Simulation summary

When Mo5NbZr2 (C2/m) (on the lattice of Ti2NbMo5) is calculated with r2SCAN meta-GGA, the mean nearest-neighbor separation is 2.712 Å and the average nearest-neighbor distance at the 14-coordinate Zr site is 2.928 Å.
When CdPb2S3 (Immm) is calculated with r2SCAN meta-GGA, the calculated direct band gap is 1.568 eV.
We ran MACE-MPA-0 (machine-learned potential) on B6Mo2Nb3W (C2) and found that its G_VRH is 191.0 GPa, its VRH Young's modulus is 481.5 GPa, its VRH Poisson's ratio is 0.261, its longitudinal wave velocity of the polycrystalline aggregate is 8.057 km s⁻¹, its polycrystalline transverse sound velocity is 4.584 km s⁻¹ and its elastic-constant Debye temperature TD is 683.1 K.
We ran DFT-LDA on AuBiS2 (R-3m) (+1.5% biaxial strain in the (0001) plane) and found that its lowest optical phonon frequency at Γ (imaginary shown as negative) is 44.62 1/cm.